According to HSE06, rhombohedral Ni₇Co [R-3m, No. 166] (at the lattice parameters of Mn₇Co) (remark: doubtful: the cell isn't fully relaxed) has a density of states within about 0.2 eV of the Fermi level of 0.544 states/eV per atom, a spin polarisation near the Fermi level of -46.38 % and a largest spin moment on one atom of 2.148 μB.